| formula | space group | case | theory | remark | result | lab value |
|---|---|---|---|---|---|---|
| rhombohedral LiMgTeI | R3m | - | PBEsol+D3(BJ) | - | mean electron mass 0.21 electron masses | - |
| monoclinic BaAg2SiTeS2Se | Cm | - | BLYP | doubtful: this method may have relaxed the cell to another structure than the given one | mean electron mass 0.18 electron masses | - |
| rhombohedral Y2Rh3Si | R-3m | - | LDA | - | density of states within about 0.2 eV of the Fermi level 0.499 states/eV per atom | - |
| monoclinic MgAsSe2Br | C2/m | - | PBEsol | doubtful | static permittivity 25.5 | - |
| cubic TiCuAl6 | Fm-3m | - | PBEsol | - | volume 15.1 Å³ per atom | - |
| monoclinic Sr2PtTeO6 | C2/m | - | PBEsol | - | lowest optical phonon at the zone centre (negative if imaginary) 103.8 cm⁻¹; mean electronic relative permittivity 5.094; mean lattice thermal conductivity at 300 K 7.366 W/(m K); mean lattice thermal conductivity at 300 K with a single isotope of each element 7.393 W/(m K); long-wavelength refractive index (mean over directions) 2.257 | - |
| monoclinic SrH2GeO2BrCl | Cm | - | G0W0+BSE | - | binding energy of the lowest direct exciton 0.616 eV; energy of the lowest bright exciton 3.806 eV; refractive index at 589 nm with excitons 2.108 | - |
| cubic Be4Se3O | P-43m | with the lattice vectors of Be4S3O | AM05 | without LO-TO splitting | top optical phonon 747 cm⁻¹ | - |
| Ba3FeBi2O9 | P-3m1 | +6.75% shear strain between [11-20] and [1-100] | HISS | - | net moment 0.31 μB per atom | - |
| monoclinic Pb2MgSnSe4 | P2/m | +1.5% [010] uniaxial strain | HISS | - | theoretical band gap 0.27 eV | - |
| cubic zirconium monogermanide | F-43m | - | HSE06 | - | theoretical band gap 0.52 eV | ZrGe (Pnma): band gap = 0 eV (metallic, no gap) |
| rhombohedral Cd3HgSb4As4 | R3m | - | r2SCAN | - | lattice constant a 7.820 Å; lattice constant c 17.41 Å; density 7.155 g/cm³; mean distance to the nearest neighbour 2.825 Å; shortest distance from Cd to its first shell of neighbours 2.933 Å; longest distance from Cd to its first shell of neighbours 3.232 Å | - |
| monoclinic SrCaCuAl | Cm | - | HSE12 | - | density of states within about 0.4 eV of the Fermi level 0.620 states/eV per atom | - |
| tetragonal Mo5PtAl2 | P-4m2 | - | HSE06 | - | theoretical band gap 0.00 eV | - |
| tetragonal Ca4Cu4SbAs3 | I4mm | 20 GPa | PBEsol | - | lowest optical phonon at the zone centre (negative if imaginary) 81.47 cm⁻¹ | - |
| monoclinic Sr2ZnCd3Sn2Si2 | C2 | - | PET-OMat-S (machine-learned potential) | - | lowest optical phonon at the zone centre (negative if imaginary) -46.60 cm⁻¹ | - |
| Ni2PtAg3Bi6 | R-3 | +0.5% biaxial strain in the (0001) plane | r2SCAN | - | lattice constant a 7.580 Å; lattice constant c 16.90 Å; density 11.20 g/cm³; mean distance to the nearest neighbour 2.768 Å; shortest distance from Pt to its first shell of neighbours 2.838 Å; longest distance from Pt to its first shell of neighbours 2.853 Å | - |
| TaNb2S6 | Cm | - | r²SCAN+D3(BJ) | - | mean distance from Ta to its 6 nearest neighbours 2.462 Å; mean distance from Nb to its 6 nearest neighbours 2.474 Å | - |
| orthorhombic ScGa2AlN4 | Cmmm | +2% equibiaxial strain in (010) | r2SCAN | without LO-TO splitting | top optical phonon 698 cm⁻¹ | - |
| cubic MgZrRu4 | F-43m | (001) biaxial strain, ε∥ = +3%, ε⊥ = 0 | r2SCAN | - | mean distance to the nearest neighbour 2.742 Å; shortest distance from Mg to its first shell of neighbours 3.023 Å; longest distance from Mg to its first shell of neighbours 3.209 Å | - |
| orthorhombic LuCoZn | Imma | - | r2SCAN | without LO-TO splitting | top optical phonon 277 cm⁻¹ | - |
| Heusler Co2MnGa | Fm-3m | +0.8% [110] uniaxial strain | MACE-MPA-0 (machine-learned potential) | - | volume 11.9 Å³ per atom | - |
| LiHfIrGe | F-43m | - | PET-MAD-S 1.6+D3(BJ) (machine-learned potential) | without LO-TO splitting | top optical phonon 370 cm⁻¹ | - |
| rhombohedral MgHgZn2S4 | R3m | +1.2% equibiaxial strain in (0001) | r²SCAN+D4 | - | energy relative to the unstrained cell 2.274 meV/atom; mean in-plane stress, positive in tension 1.388 GPa | - |
| alpha-BFO | - | -2% equibiaxial strain in (0001) | HSE06 | doubtful: two programs disagree under PBEsol | shortest distance from O to its first shell of neighbours 1.931 Å | - |
| tetragonal LiIn2AsTe2 | I-4m2 | - | PET-OMAD-S (machine-learned potential) | - | bulk modulus 34 GPa | - |
| monoclinic Cd3ZnSe3Te | Pm | (010) biaxial strain, ε∥ = -2.4%, ε⊥ = 0 | r2SCAN | without LO-TO splitting | top optical phonon 228 cm⁻¹ | - |
| cubic Ca3InO | Pm-3m | 6 GPa | rMS-RPBEl | - | volume 21.8 Å³ per atom | - |
| Sc3InAlN5 | Imm2 | - | PBEsol | doubtful | mean electron mass 0.39 electron masses | - |
| orthorhombic Au3SF2 | Immm | +0.8% [100] uniaxial strain | rVV10 | without LO-TO splitting | top optical phonon 295 cm⁻¹ | - |
| tetragonal Cs3Ag2Cl2Br3 | I4/mmm | - | MACE-MPA-0 (machine-learned potential) | - | elastic constant C11 15.93 GPa; elastic constant C12 23.23 GPa; elastic constant C13 7.69 GPa; elastic constant C33 27.29 GPa; elastic constant C44 2.72 GPa | - |
| rhombohedral Cu3VS3Se | R3m | +1.5% [11-20] uniaxial strain | r2SCAN | - | static permittivity 7.4 | - |